Computed values

formula; symmetry; system; theory; remark; electron effective mass [m_e]; measured
Ag1 K2 S4 Ta1; Fddd, #70; -; PBE; doubtful; 1.55; -
Ni3 Pd3 Rb4 S8; C2, #5; biaxially strained by -1% in the (001) plane; PBEsol; doubtful; 1.00; -
corundum-type In2O3; -; biaxially strained by -0.8% in the (0001) plane; PBEsol; -; 0.15; unstrained In2O3 (cubic, Ia-3): electron mass 0.3 m_e
Li1 Na1 S2; P3m1, #156; biaxially strained by +1.5% in the (0001) plane; PBEsol+D3; -; 0.59; -
B1 In2 N3; P63mc, #186; -; TASK; -; 0.14; -
O2 Sn1 Zn1; Imma, #74; -; rev-vdW-DF2; -; 0.26; -
Hf1 O2; -; sheet; PBEsol+SOC; -; 1.03; -
ScAlP2; P3m1; -; PBEsol; -; 0.74; -
Y3Si6N11; P4bm; -; r²SCAN; doubtful; 1.98; -
Mg2TiSiO6; Cm; -; r²SCAN; doubtful; 1.75; -
Mg1 O6 Sn5; P4mm, #99; +2.4% biaxial (001) strain at constant perpendicular cell length; PBE+D3(BJ); -; 0.37; -
β-Sn3N4; P63/m, #176; -; LDA; -; 0.14; -
hexagonal diamond Si; P63/mmc; +1% biaxial strain in the (10-10) plane, other dimensions held; PBEsol; doubtful: the gap is so narrow that the bands may be inverted; 0.27; unstrained Si (phase not stated): electron mass 0.19 m_e (lowest value of the anisotropic mass)
Li5PS4Cl2; Amm2; -0.5% biaxial strain in the (001) plane; PBEsol; -; 1.21; -
zircon-type ScPO4; I41/amd; -; PBEsol; doubtful; 2.41; -
Mg3CdZn4Se8; Pm; -; mBJ; -; 0.22; -
HfZrO4; P21/m; -0.5% biaxial strain in the (010) plane; WC; doubtful: the differences between the cells may be largely numerical noise or rounding; 0.82; -
Ag2 Ge1 Pb1 Te4; Ama2, #40; biaxially strained by -1.6% in the (001) plane; optB88-vdW; -; 0.73; -
Al1 B1 N2; P3m1, #156; -3% [11-20] uniaxial strain, lateral dimensions fixed; PBEsol; -; 0.49; -
Bi3 Ge1 S7 Sb1; P3m1, #156; -; rev-vdW-DF2; -; 0.23; -
S2 Se1 Zn3; I-4m2, #119; biaxially strained by -1% in the (001) plane; r²SCAN; -; 0.17; -
Hf2 S6 Zr1; -; sheet, +2% equibiaxial in-plane strain; PBEsol; doubtful; 0.49; -
K2 O6 Ti1 W1; R3m, #160; -; PBE; -; 1.08; -
Cd3 Mg1 Se4; Amm2, #38; -; revPBE; -; 0.10; -